Calculated properties

C13H9BrO (P-1)
functional: r²SCAN with spin–orbit coupling
valence-band spin splitting: 0.00 meV
k-linear spin-splitting coefficient of the valence band: 0.00 eV Å
conduction band spin-splitting energy: 0.00 meV
conduction band spin splitting parameter α<sub>c</sub>: 0.00 eV Å

rhombohedral Ac<sub>2</sub>GeAt<sub>2</sub> (No. 166)
functional: r²SCAN with spin–orbit coupling
valence-band spin splitting: 0.00 meV
k-linear spin-splitting coefficient of the valence band: 0.00 eV Å
conduction band spin-splitting energy: 0.00 meV
conduction band spin splitting parameter α<sub>c</sub>: 0.00 eV Å

orthorhombic NaCdZn<sub>2</sub>F<sub>7</sub> (No. 74)
functional: r²SCAN with spin–orbit coupling
valence-band spin splitting: 0.00 meV
k-linear spin-splitting coefficient of the valence band: 0.00 eV Å
conduction band spin-splitting energy: 0.00 meV
conduction band spin splitting parameter α<sub>c</sub>: 0.00 eV Å

CuGa2Se3I (Cm)
functional: r²SCAN with spin–orbit coupling
valence-band spin splitting: 0.00 meV
k-linear spin-splitting coefficient of the valence band: 0.22 eV Å
conduction band spin-splitting energy: 0.00 meV
conduction band spin splitting parameter α<sub>c</sub>: 0.13 eV Å

monoclinic K<sub>3</sub>AgZr<sub>2</sub>Se<sub>6</sub> (No. 12)
functional: r²SCAN with spin–orbit coupling
valence-band spin splitting: 0.00 meV
k-linear spin-splitting coefficient of the valence band: 0.00 eV Å
conduction band spin-splitting energy: 0.00 meV
conduction band spin splitting parameter α<sub>c</sub>: 0.00 eV Å

triclinic C<sub>17</sub>H<sub>12</sub>BrClN<sub>2</sub>O (No. 2)
functional: r²SCAN with spin–orbit coupling
valence-band spin splitting: 0.00 meV
k-linear spin-splitting coefficient of the valence band: 0.00 eV Å
conduction band spin-splitting energy: 0.00 meV
conduction band spin splitting parameter α<sub>c</sub>: 0.00 eV Å

Ag2Nb4O11 (R3c)
functional: r²SCAN with spin–orbit coupling
valence-band spin splitting: 0.00 meV
conduction band spin-splitting energy: 24 meV

monoclinic CsBa<sub>2</sub>Br<sub>5</sub> (No. 14)
functional: r²SCAN with spin–orbit coupling
valence-band spin splitting: 0.00 meV
k-linear spin-splitting coefficient of the valence band: 0.00 eV Å
conduction band spin-splitting energy: 0.00 meV
conduction band spin splitting parameter α<sub>c</sub>: 0.00 eV Å